Calculated properties

At the r²SCAN+rVV10 level, a (3 3 $\bar{1}$)-oriented Mg$_2$CdSe$_3$ surface (Cc) shows a surface energy of 0.58 J/m².

At the r²SCAN level, a (1 0 0)-oriented CoGa$_4$Al surface (I4/mcm) (non-spin-polarized) shows a surface energy of 1.06 J/m².

According to r²SCAN, a (10$\bar{1}$0)-oriented Tl$_3$TaO$_4$ surface (P6$_3$) has a surface energy of 0.14 J/m².

At the r²SCAN level, a (1 0 1)-oriented UNi$_8$ surface (I4/mmm) (non-spin-polarized) shows a surface energy of 2.01 J/m².

At the r²SCAN level, a (21$\bar{3}$0)-oriented RbScO$_2$ surface (P6$_3$/mmc) shows a surface energy of 0.73 J/m².

At the r²SCAN level, a (2 0 $\bar{1}$)-oriented X2-Y$_2$SiO$_5$ surface shows a surface energy of 1.10 J/m².

According to r²SCAN, a (1 0 2)-oriented Ce$_3$ZrO$_8$ surface (P4/mmm) has a surface energy of 0.81 J/m².

According to r²SCAN, the (112) surface of Hf4CuSi4 (C2/m) has a surface energy of 1.87 J/m².

According to r²SCAN, a (0 1 1)-oriented Fe$_6$SiB$_2$ surface (Immm) has a surface energy of 2.39 J/m².

At the r²SCAN level, a (0 0 1)-oriented SrOsO$_3$ surface (Pnma) shows a surface energy of 1.25 J/m².

According to r²SCAN, a (1 1 0)-oriented SrP$_3$ surface (C2/m) has a surface energy of 0.76 J/m².

At the r²SCAN level, a (3 1 0)-oriented Ti$_5$Os surface (C2/m) shows a surface energy of 2.34 J/m².

According to r²SCAN, a (2 1 0)-oriented LiIn$_5$S$_8$ surface (F$\bar{4}$3m) has a surface energy of 0.47 J/m².

At the r²SCAN+rVV10 level, a (0 0 1)-oriented RbSm(CO$_3$)$_2$ surface (C2/c) shows a surface energy of 0.50 J/m².

At the r²SCAN level, the (11-2) surface of SrTi(AsO4)2 (C2/m) shows a surface energy of 0.61 J/m².

According to r²SCAN, a (3 0 1)-oriented LuCoO$_3$ perovskite surface (Pnma) (non-spin-polarized) (remark: may be polar) has a surface energy of 2.00 J/m².

At the r²SCAN+rVV10 level, a (01$\bar{1}$8)-oriented HgGaSbTe surface (R3m) shows a surface energy of 0.45 J/m².

At the r²SCAN level, a (0001)-oriented SrGa$_{12}$O$_{19}$ surface (P6$_3$mc) (remark: may be polar) shows a surface energy of 1.36 J/m².

According to r²SCAN+rVV10, a (10$\bar{1}$3)-oriented YZnSn surface (P6$_3$/mmc) has a surface energy of 1.34 J/m².

At the r²SCAN level, a (1 0 1)-oriented LiLu$_4$Ge$_4$ surface (Pnma) shows a surface energy of 1.26 J/m².

According to r²SCAN+rVV10, a (1 0 1)-oriented Sr$_2$MgGe$_2$O$_7$ surface (P$\bar{4}$2$_1$m) has a surface energy of 1.13 J/m².

At the r²SCAN level, a (0 0 1)-oriented Sr$_2$Pd$_4$As$_3$ surface (I$\bar{4}$m2) shows a surface energy of 0.90 J/m².

According to r²SCAN+rVV10, a (0 1 $\bar{1}$)-oriented Ag$_2$HgGeTeS$_3$ surface (P1) has a surface energy of 0.42 J/m².

According to r²SCAN, the (010) surface of Nb2VC3 (C2/m) has a surface energy of 1.47 J/m².